{"formula": "monoclinic (P21/c) Hf0.5Zr0.5O2 with Be on 9.38% of the cation sites and compensating vacancies on 4.69% of the O sites", "case": "stress-free, one quasi-random Zr15Hf14Be3O61 cell", "xc": "r²SCAN+rVV10", "mean static permittivity (at fixed strain)": 17.0, "lowest principal static permittivity (at fixed strain)": 14.9, "middle principal static permittivity (at fixed strain)": 17.5, "highest principal static permittivity (at fixed strain)": 18.5}